crystal, theory, remark, result
"cubic InAs(110)/orthorhombic MgB7(001) stack, lattice match 2", r²SCAN+rVV10, -, work of separation per unit area 1.89 J m-2; smallest cross-interface atomic separation 2.04 Å; interface dipole barrier 0.220 eV
"bcc Li(110)/hexagonal Co(10-10) stack, lattice match 4", r²SCAN+rVV10, -, work of separation per unit area 2.27 J m-2; smallest cross-interface atomic separation 2.46 Å; ΔΦ (Li relative to Co) -1.51 eV
fcc Cu(110)/rhombohedral LaCuO2(01-12) stack, r²SCAN+rVV10, this method failed a lab check: work of separation, work of separation per unit area 1.30 J m-2
"tetragonal K2PtCl4(001)/tetragonal CuInSe2(110) stack, lattice match 2", r²SCAN+rVV10, -, work of separation per unit area 0.304 J m-2; smallest cross-interface atomic separation 2.68 Å; interface dipole barrier -2.21 eV
wolframite InNbO4(010)/monoclinic Nb2O5(111) stack, r²SCAN+rVV10, -, work of separation per unit area 0.922 J m-2; smallest cross-interface atomic separation 2.11 Å; interface dipole barrier -0.181 eV
rhombohedral RbLuO2(10-14)/cubic CdSe(110) stack, r²SCAN+rVV10, -, work of separation per unit area 0.555 J m-2; smallest cross-interface atomic separation 2.19 Å; interface dipole barrier -2.35 eV
cubic ZnS(110)/antifluorite Mg2Si(110) stack, r²SCAN+rVV10, -, work of separation per unit area 0.774 J m-2; smallest cross-interface atomic separation 2.29 Å; interface dipole barrier 0.455 eV
tetragonal BaTe3(001)/tetragonal BaTiO3(100) stack, r²SCAN+rVV10, -, work of separation per unit area 0.331 J m-2; smallest cross-interface atomic separation 3.03 Å
rhombohedral CaMgC2O6(10-14)/tetragonal KAlF4(001) stack, r²SCAN+rVV10, -, work of separation per unit area 0.243 J m-2; smallest cross-interface atomic separation 2.62 Å; interface dipole barrier 0.536 eV
tetragonal TlInTe2(110)/InSe(0001) (P-6m2) stack, r²SCAN+rVV10, -, work of separation per unit area 0.221 J m-2; smallest cross-interface atomic separation 3.59 Å; interface dipole barrier -0.0930 eV
tetragonal AgIn5Se8(001)/monoclinic Ga2O3(100) stack, r²SCAN+rVV10, -, work of separation per unit area 0.389 J m-2; smallest cross-interface atomic separation 2.47 Å; interface dipole barrier -0.0926 eV
Fm-3m LaMg3(110) on P6/mmm MgB2(10-11), r²SCAN+rVV10, -, work of separation per unit area 2.22 J m-2; smallest cross-interface atomic separation 2.33 Å; ΔΦ (LaMg3 relative to MgB2) -0.0339 eV
"hexagonal ZrNi3(10-10)/cubic YSb(100) stack, lattice match 2", r²SCAN+rVV10, -, work of separation per unit area 2.30 J m-2; smallest cross-interface atomic separation 2.50 Å; ΔΦ (ZrNi3 relative to YSb) 0.691 eV
orthorhombic AuSn4(010)/cubic BaSe(100) stack, r²SCAN+rVV10, this method failed a lab check: work of separation, work of separation per unit area 0.604 J m-2
fcc Pt(111)/orthorhombic AlTaO4(010) stack, r²SCAN+rVV10, this method failed a lab check: work of separation, work of separation per unit area 1.11 J m-2
trigonal ZrSe2(0001)/hexagonal ZnO(0001)A stack, r²SCAN+rVV10, -, work of separation per unit area 1.14 J m-2; smallest cross-interface atomic separation 1.83 Å; interface dipole barrier 0.596 eV